## RbK4F5 (C2/m), (110) surface, 10.8 Å film
HISS results
theoretical Eg (direct): 6.812 eV

## BiTe2 (C2/m, monoclinic), nanosheet, layer count 3
optB86b-vdW results
valence band maximum below the vacuum level: 4.61 eV

## monoclinic Gd2SiO5
HLE17 results
maximum spin magnetic moment on a single atom: 6.660 μ_B

## Ga3Al3N5Sb (P3m1, trigonal), O-on-N substitution (site 1 of 5), 5% O doping
MS-PBEl results
N(E) within ~0.4 eV of EF: 0.086 states/eV per atom

## UCdO4 (Cmmm, orthorhombic), neutral U on the Cd site, 24-atom supercell, elemental reference states
MACE-MPA-0 (machine-learned potential) results
E_form: -5.71 eV

## Ca2LaYIr2Zn2 (C2, monoclinic)
optB88-vdW results
N(E) within ~0.4 eV of EF: 0.639 states/eV per atom

## VCu3 (I4/mmm, tetragonal)
PBEsol results
N(E) within ~0.4 eV of EF: 0.659 states/eV per atom

## ScZrTi2P2 (I4mm, tetragonal)
r²SCAN+D3(BJ) results
N(E) within ~0.4 eV of EF: 0.684 states/eV per atom